Calculated properties

Compound; Case; Functional; Remark; Mean θ_tilt (tail axis to surface normal) [°]
bare α-Al2O3(0001); ordered monolayer of the carboxylic acid C12H25NO2 (R-COOH → RCOO* + H*, R = 11-aminoundecyl, H* on a surface anion), 3.41 molecules per nm², 2 per cell; rev-vdW-DF2; "this kind of calculation missed its lab check; such tilts were far too large"; 53
bare CoSi2(111), ending in a Si-Co-Si trilayer; ordered monolayer of the amine C12H27N (R-NH2 → RNH2*, R = dodecyl), 5.47 molecules per nm², 2 per cell; rev-vdW-DF2; "this kind of calculation missed its lab check; such tilts were far too large; not every molecule is bonded to the surface"; 37
unmodified RuO₂ (110) surface; ordered monolayer of the phosphonic acid C12H27O3P (R-PO(OH)2 → RPO3H* + H*, R = dodecyl, H* on a surface anion), 3.4 molecules per nm², 2 per cell; rev-vdW-DF2; "this kind of calculation missed its lab check; r2SCAN+rVV10's magnetism here may be an artefact; such tilts were far too large; a proton has passed between the heads, so the equation gives their average form; without spin, though the layer may be magnetic"; 53
bare (0001)-oriented rhenium surface; ordered monolayer of the amine C4H11N (R-NH2 → RNH2*, R = butyl), 4.36 molecules per nm², 2 per cell; rev-vdW-DF2; "this kind of calculation missed its lab check; such tilts were far too large"; 19.5
bare (100)-oriented copper surface; ordered monolayer of the carboxylic acid C7HF5O2 (R-COOH → RCOO* + ½ H2, R = pentafluorophenyl), 3.16 molecules per nm², 2 per cell; rev-vdW-DF2; "this kind of calculation missed its lab check; such tilts were far too large"; 43
bare AlN(10-10); ordered monolayer of the carboxylic acid C12H25NO2 (R-COOH → RCOO* + H*, R = 11-aminoundecyl, H* on a surface anion), 4.32 molecules per nm², 2 per cell; rev-vdW-DF2; "this kind of calculation missed its lab check; such tilts were far too large"; 42
4H-SiC(0001) with one OH on every top-layer Si atom; ordered monolayer of the silanetriol C12H12O3Si (O-H* + R-Si(OH)3 → O-Si(OH)2R* + H2O, R = biphenyl-4-yl), 4.88 molecules per nm², 2 per cell; rev-vdW-DF2; "this kind of calculation missed its lab check; on the hexagonally stacked one of this polytype's two terraces; such tilts were far too large; the silanes aren't cross-linked; a packing that reacted further is lower, so the layer may not last"; 13.5
bare WC(0001), ending in W; ordered monolayer of the phosphonic acid C8H19O3P (R-PO(OH)2 → RPO3H* + ½ H2, R = octyl), 3.9 molecules per nm², 2 per cell; rev-vdW-DF2; "this kind of calculation missed its lab check; such tilts were far too large"; 44.5
bare (111)-oriented aluminum surface; ordered monolayer of the phosphonic acid C11H25O3P (R-PO(OH)2 → RPO3H* + ½ H2, R = undecyl), 4.15 molecules per nm², 2 per cell; rev-vdW-DF2; "this kind of calculation missed its lab check; such tilts were far too large"; 42
bare Ag(111); ordered monolayer of the carboxylic acid C12H24O3 (R-COOH → RCOO* + ½ H2, R = 11-hydroxyundecyl), 5.56 molecules per nm², 2 per cell; rev-vdW-DF2; "this kind of calculation missed its lab check; such tilts were far too large"; 26.5
unmodified TiN (100) surface; ordered monolayer of the thiol C6HF5S (R-SH → RS* + ½ H2, R = pentafluorophenyl), 3.74 molecules per nm², 2 per cell; rev-vdW-DF2; "this kind of calculation missed its lab check; such tilts were far too large"; 40
clean rutile SnO₂(110); ordered monolayer of the carboxylic acid C7H5F9O2 (R-COOH → RCOO* + H*, R = 1H,1H,2H,2H-perfluorohexyl, H* on a surface anion), 1.86 molecules per nm², 2 per cell; rev-vdW-DF2; "this kind of calculation missed its lab check; sensitive to the slab's thickness; such tilts were far too large"; 78
bare tetragonal SrTiO3(001), TiO2-ended; ordered monolayer of the phosphonic acid C6H7O3P (R-PO(OH)2 → RPO3H* + H*, R = phenyl, H* on a surface anion), 4.95 molecules per nm², 3 per cell; rev-vdW-DF2; "this kind of calculation missed its lab check; such tilts were far too large; not every molecule is bonded to the surface; protons moved, so the layer isn't quite the equation's product"; 9.3
bare (111)-oriented gold surface; ordered monolayer of the phosphonic acid C11H25O3P (R-PO(OH)2 → RPO3H* + ½ H2, R = undecyl), 3.92 molecules per nm², 2 per cell; rev-vdW-DF2; "this kind of calculation missed its lab check; such tilts were far too large; without the herringbone reconstruction"; 44.5
clean rutile GeO₂(110); ordered monolayer of the carboxylic acid C13H26O2 (R-COOH → RCOO* + H*, R = dodecyl, H* on a surface anion), 3.74 molecules per nm², 2 per cell; rev-vdW-DF2; "this kind of calculation missed its lab check; sensitive to the slab's thickness; such tilts were far too large"; 48.5
bare (111)-oriented iridium surface; ordered monolayer of the carboxylic acid C9H18O2 (R-COOH → RCOO* + ½ H2, R = octyl), 4.49 molecules per nm², 2 per cell; rev-vdW-DF2; "this kind of calculation missed its lab check; such tilts were far too large"; 34
bare NiAl(110); ordered monolayer of the sulfonic acid C4H10O3S (R-SO3H → RSO3* + ½ H2, R = butyl), 3.46 molecules per nm², 2 per cell; rev-vdW-DF2; "this kind of calculation missed its lab check; such tilts were far too large"; 43.5
unmodified GaN (101̄0) surface; ordered monolayer of the amine C6H7N (R-NH2 → RNH2*, R = phenyl), 4.06 molecules per nm², 2 per cell; rev-vdW-DF2; "this kind of calculation missed its lab check; such tilts were far too large; protons moved, so the layer isn't quite the equation's product"; 46.5
bare MgO(100); ordered monolayer of the thiol C8H18S (R-SH → RS* + H*, R = octyl, H* on a surface anion), 4.55 molecules per nm², 2 per cell; rev-vdW-DF2; "this kind of calculation missed its lab check; such tilts were far too large; protons moved, so the layer isn't quite the equation's product"; 36